{"compound": "Nb3TeI7", "space_group": "P6_3mc", "method": "r2SCAN+rVV10", "modulus of rigidity (G) [GPa]": 17.8, "Young's modulus [GPa]": 44.0, "lateral contraction ratio ν": 0.24, "mass per unit volume [g/cc]": 6.06, "modulus of hydrostatic compression [GPa]": 24.4, "universal anisotropic index": 3.0}
{"compound": "Mg4Ir7Sb6", "space_group": "Im-3m", "method": "DFT (r2SCAN)", "modulus of rigidity (G) [GPa]": 74.1, "Young's modulus [GPa]": 191, "lateral contraction ratio ν": 0.29, "mass per unit volume [g/cc]": 11.7, "modulus of hydrostatic compression [GPa]": 153, "universal anisotropic index": 0.05}
{"compound": "Y4CPS2", "space_group": "P2/m", "method": "DFT (r2SCAN)", "modulus of rigidity (G) [GPa]": 71.1, "Young's modulus [GPa]": 172, "lateral contraction ratio ν": 0.21, "mass per unit volume [g/cc]": 4.66, "modulus of hydrostatic compression [GPa]": 99.9, "universal anisotropic index": 0.27}
{"compound": "InSn2Te3", "space_group": "P-3m1", "method": "r2SCAN+rVV10", "modulus of rigidity (G) [GPa]": 21.2, "Young's modulus [GPa]": 55.3, "lateral contraction ratio ν": 0.30, "mass per unit volume [g/cc]": 6.59, "modulus of hydrostatic compression [GPa]": 47.2, "universal anisotropic index": 2.4}
{"compound": "Nb2WZn", "space_group": "P4/mmm", "method": "DFT (r2SCAN)", "modulus of rigidity (G) [GPa]": 84.6, "Young's modulus [GPa]": 221, "lateral contraction ratio ν": 0.31, "mass per unit volume [g/cc]": 11, "modulus of hydrostatic compression [GPa]": 190, "universal anisotropic index": 0.09}
{"compound": "La2Ni3PtSi4", "space_group": "P-4m2", "method": "DFT (r2SCAN)", "modulus of rigidity (G) [GPa]": 62.2, "Young's modulus [GPa]": 161, "lateral contraction ratio ν": 0.30, "mass per unit volume [g/cc]": 7.64, "modulus of hydrostatic compression [GPa]": 133, "universal anisotropic index": 1.4}
{"compound": "Y5CSe4", "space_group": "I4/m", "method": "DFT (r2SCAN)", "modulus of rigidity (G) [GPa]": 50.1, "Young's modulus [GPa]": 125, "lateral contraction ratio ν": 0.25, "mass per unit volume [g/cc]": 5.67, "modulus of hydrostatic compression [GPa]": 82.2, "universal anisotropic index": 0.61}
{"compound": "Sr2Mg2Pd", "space_group": "C2/c", "method": "DFT (r2SCAN)", "modulus of rigidity (G) [GPa]": 12.1, "Young's modulus [GPa]": 31.8, "lateral contraction ratio ν": 0.32, "mass per unit volume [g/cc]": 3.64, "modulus of hydrostatic compression [GPa]": 28.9, "universal anisotropic index": 0.90}
{"compound": "MgTi3Zn4", "space_group": "Pmmm", "method": "DFT (r2SCAN)", "modulus of rigidity (G) [GPa]": 45.3, "Young's modulus [GPa]": 118, "lateral contraction ratio ν": 0.31, "mass per unit volume [g/cc]": 5.70, "modulus of hydrostatic compression [GPa]": 102, "universal anisotropic index": 6.7}
{"compound": "TiPt12Ga3", "space_group": "P4/mmm", "method": "DFT (r2SCAN)", "modulus of rigidity (G) [GPa]": 85.3, "Young's modulus [GPa]": 229, "lateral contraction ratio ν": 0.34, "mass per unit volume [g/cc]": 18, "modulus of hydrostatic compression [GPa]": 242, "universal anisotropic index": 0.15}
{"compound": "cubic antiperovskite Rb3AuO", "method": "r2SCAN+rVV10", "modulus of rigidity (G) [GPa]": 11.0, "Young's modulus [GPa]": 27.9, "lateral contraction ratio ν": 0.27, "mass per unit volume [g/cc]": 4.81, "modulus of hydrostatic compression [GPa]": 20.2, "universal anisotropic index": 1.2}
{"compound": "La3In4Ga2", "space_group": "C2/m", "method": "DFT (r2SCAN)", "modulus of rigidity (G) [GPa]": 39.8, "Young's modulus [GPa]": 97.2, "lateral contraction ratio ν": 0.22, "mass per unit volume [g/cc]": 6.72, "modulus of hydrostatic compression [GPa]": 55.7, "universal anisotropic index": 0.53}
{"compound": "Nb2NiSe6", "space_group": "C2/m", "method": "r2SCAN+rVV10", "modulus of rigidity (G) [GPa]": 20.8, "Young's modulus [GPa]": 53.4, "lateral contraction ratio ν": 0.28, "mass per unit volume [g/cc]": 6.09, "modulus of hydrostatic compression [GPa]": 32.3, "universal anisotropic index": 4.2}
{"compound": "AgSbSe3", "space_group": "C2/m", "method": "r2SCAN+rVV10", "modulus of rigidity (G) [GPa]": 9.6, "Young's modulus [GPa]": 26.6, "lateral contraction ratio ν": 0.38, "mass per unit volume [g/cc]": 5.80, "modulus of hydrostatic compression [GPa]": 35.1, "universal anisotropic index": 5.7}
{"compound": "YSc4Rh5", "space_group": "P4/mmm", "method": "DFT (r2SCAN)", "modulus of rigidity (G) [GPa]": 53.9, "Young's modulus [GPa]": 144, "lateral contraction ratio ν": 0.33, "mass per unit volume [g/cc]": 7.56, "modulus of hydrostatic compression [GPa]": 143, "universal anisotropic index": 0.06}
{"compound": "Sr3GaRhO6", "space_group": "R-3c", "method": "DFT (r2SCAN)", "modulus of rigidity (G) [GPa]": 66.8, "Young's modulus [GPa]": 170, "lateral contraction ratio ν": 0.28, "mass per unit volume [g/cc]": 6.06, "modulus of hydrostatic compression [GPa]": 126, "universal anisotropic index": 0.45}
{"compound": "La2Mg4IrPd", "space_group": "Amm2", "method": "DFT (r2SCAN)", "modulus of rigidity (G) [GPa]": 25.8, "Young's modulus [GPa]": 67.7, "lateral contraction ratio ν": 0.31, "mass per unit volume [g/cc]": 6.00, "modulus of hydrostatic compression [GPa]": 59.8, "universal anisotropic index": 1.5}
{"compound": "Mg2MnGa3", "space_group": "Cmcm", "method": "DFT (r2SCAN)", "modulus of rigidity (G) [GPa]": 41.5, "Young's modulus [GPa]": 102, "lateral contraction ratio ν": 0.23, "mass per unit volume [g/cc]": 5.11, "modulus of hydrostatic compression [GPa]": 62.9, "universal anisotropic index": 0.24}
{"compound": "K6Fe2O5", "space_group": "Cm", "method": "r2SCAN+U", "modulus of rigidity (G) [GPa]": 10.7, "Young's modulus [GPa]": 29.1, "lateral contraction ratio ν": 0.36, "mass per unit volume [g/cc]": 2.72, "modulus of hydrostatic compression [GPa]": 34.6, "universal anisotropic index": 2.4}
{"compound": "La6NiAl2", "space_group": "P-62m", "method": "DFT (r2SCAN)", "modulus of rigidity (G) [GPa]": 18.4, "Young's modulus [GPa]": 47.6, "lateral contraction ratio ν": 0.29, "mass per unit volume [g/cc]": 5.94, "modulus of hydrostatic compression [GPa]": 38.4, "universal anisotropic index": 0.21}
{"compound": "Tutton's salt K2Fe(SO4)2·6H2O", "method": "r2SCAN+U", "modulus of rigidity (G) [GPa]": 11.1, "Young's modulus [GPa]": 29.2, "lateral contraction ratio ν": 0.32, "mass per unit volume [g/cc]": 2.20, "modulus of hydrostatic compression [GPa]": 26.8, "universal anisotropic index": 0.32, "experimental value": "density 2.169 g/cm³ (monoclinic)"}
{"compound": "NbV4Sn", "space_group": "F-43m", "method": "DFT (r2SCAN)", "modulus of rigidity (G) [GPa]": 46.3, "Young's modulus [GPa]": 127, "lateral contraction ratio ν": 0.38, "mass per unit volume [g/cc]": 7.53, "modulus of hydrostatic compression [GPa]": 170, "universal anisotropic index": 0.32}
{"compound": "V3CAs", "space_group": "Cmcm", "method": "DFT (r2SCAN)", "modulus of rigidity (G) [GPa]": 85.6, "Young's modulus [GPa]": 225, "lateral contraction ratio ν": 0.31, "mass per unit volume [g/cc]": 6.65, "modulus of hydrostatic compression [GPa]": 195, "universal anisotropic index": 1.3}
{"compound": "Rb2CoF6", "space_group": "Fm-3m", "method": "r2SCAN+U", "modulus of rigidity (G) [GPa]": 9.5, "Young's modulus [GPa]": 25.0, "lateral contraction ratio ν": 0.31, "mass per unit volume [g/cc]": 3.82, "modulus of hydrostatic compression [GPa]": 21.8, "universal anisotropic index": 0.09}